isotropic Eliashberg theory in r2SCAN gives ScZrS2 (scandium zirconium sulfide) (P63/mmc) a superconducting T_c within the isotropic approximation to Eliashberg theory of 0.0 K.
isotropic Eliashberg theory in PBEsol gives CeRhIn (P-62m) a superconducting T_c within the isotropic approximation to Eliashberg theory of 0.0 K.
isotropic Eliashberg theory in PBEsol predicts that the Zr-Mo-Pd compound Zr2MoPd (P4/mmm) has a superconducting T_c within the isotropic approximation to Eliashberg theory of 0.4 K.
isotropic Eliashberg theory in r2SCAN predicts that D023-ZrGa3 has a superconducting T_c within the isotropic approximation to Eliashberg theory of 0.0 K.
isotropic Eliashberg theory in PBEsol gives the Ru-Cu-Be compound RuCu2Be3 (P-3m1) a superconducting T_c within the isotropic approximation to Eliashberg theory of 1.8 K.
isotropic Eliashberg theory in PBEsol gives BaCuAs (barium copper arsenide) (P63/mmc) a superconducting T_c within the isotropic approximation to Eliashberg theory of 0.0 K.
isotropic Eliashberg theory in PBEsol gives YCuSi (yttrium copper silicide) (P63/mmc) a superconducting T_c within the isotropic approximation to Eliashberg theory of 0.0 K.
isotropic Eliashberg theory in PBEsol gives the Ba-Tl compound BaTl3 (Cmcm) a superconducting T_c within the isotropic approximation to Eliashberg theory of 1.7 K.
isotropic Eliashberg theory in PBEsol gives ZrTiTe4 (P2/m) a superconducting T_c within the isotropic approximation to Eliashberg theory of 0.1 K.
isotropic Eliashberg theory in PBEsol gives LiLu2S3 (Immm) a superconducting T_c within the isotropic approximation to Eliashberg theory of 0.0 K.
isotropic Eliashberg theory in PBEsol gives Li2CuPb (F-43m) a superconducting T_c within the isotropic approximation to Eliashberg theory of 0.0 K.
isotropic Eliashberg theory in PBEsol gives LiSc2Al (Fm-3m) a superconducting T_c within the isotropic approximation to Eliashberg theory of 0.0 K.
isotropic Eliashberg theory in PBEsol predicts that Ba2CuSi2P (P3m1) has a superconducting T_c within the isotropic approximation to Eliashberg theory of 0.3 K.
isotropic Eliashberg theory in PBEsol predicts that YGe (yttrium germanide) (Pnma) has a superconducting T_c within the isotropic approximation to Eliashberg theory of 0.0 K.
isotropic Eliashberg theory in PBEsol gives ReTc3 (Pm-3m) a superconducting T_c within the isotropic approximation to Eliashberg theory of 14.6 K.
isotropic Eliashberg theory in PBEsol gives HfTaSe (P4/nmm) a superconducting T_c within the isotropic approximation to Eliashberg theory of 0.8 K.